Sc2HfIn3 (space group P4/mmm) was studied in MACE-MPA-0 (machine-learned potential) (remark: without LO-TO splitting), where its highest zone-center phonon frequency equals 182 cm⁻¹.
SbVO4 (space group P21/c) was studied in SevenNet-0 (machine-learned potential) (remark: not the ground state; without LO-TO splitting), where its highest zone-center phonon frequency equals 722 cm⁻¹.
Within PET-MAD-S 1.6 (machine-learned potential), Fr2AsOF5 (space group I4mm, tetragonal) (remark: without LO-TO splitting) is found to have a highest zone-center phonon frequency of 862 cm⁻¹.
CaLa2Pt2PdSn3 (space group Amm2) was studied in PBEsol (remark: without LO-TO splitting), where its highest zone-center phonon frequency equals 192 cm⁻¹.
CaBaAs2 (space group P-6m2, hexagonal) was studied in PBEsol (remark: without LO-TO splitting), where its highest zone-center phonon frequency equals 224 cm⁻¹.
CoAgK2H6 (space group P-3m1, trigonal) was studied in PET-OMat-S (machine-learned potential) (remark: without LO-TO splitting), where its highest zone-center phonon frequency equals 1726 cm⁻¹.
ZnCuMg6 (space group I4/mmm, tetragonal) was studied in PET-MAD-S 1.6 (machine-learned potential) (remark: without LO-TO splitting), where its highest zone-center phonon frequency equals 259 cm⁻¹.
Within PET-OMAD-S (machine-learned potential), Sn2SrSe3 (space group Pmc2_1, orthorhombic) (remark: without LO-TO splitting) is found to have a highest zone-center phonon frequency of 180 cm⁻¹.
Fe5Ge (space group P-3m1, trigonal) was studied in r2SCAN (remark: doubtful; without LO-TO splitting), where its highest zone-center phonon frequency equals 300 cm⁻¹.
Within r2SCAN, NiRh3 (space group Pmmm, orthorhombic) (remark: without LO-TO splitting) is found to have a highest zone-center phonon frequency of 244 cm⁻¹.
Within PET-OMAD-S (machine-learned potential), Al2CuTi (space group R-3m, rhombohedral) (remark: without LO-TO splitting) is found to have a highest zone-center phonon frequency of 335 cm⁻¹.
Within SevenNet-l3i5+D3(BJ) (machine-learned potential), K2Sn3Te5 (space group C2/m) (remark: without LO-TO splitting) is found to have a highest zone-center phonon frequency of 138 cm⁻¹.